Calculations on the reaction Ru(tmm)(CO)3 → C7H5O3Ru* + H* (by C-H scission; Ru(tmm)(CO)3 = tricarbonyl(trimethylenemethane)ruthenium) at a full inhibitor layer of 1-octanethiol (bound by OctSH → C8H17S* + ½ H2; 5.7 per nm²) on bare Ru(0001) (1.57 nm² cell) with r2SCAN+rVV10 (remark: not checked against measurements; from a constrained structure, not a true saddle; the inhibitors move aside, over an unknown barrier) yield an ETS − E(separated reactants) of 4.74 eV, a reaction barrier from the adsorbed state of 5.06 eV and an inhibitor-induced shift in transition-state energy (inhibited minus uninhibited surface, each at its best site) of 8.37 eV.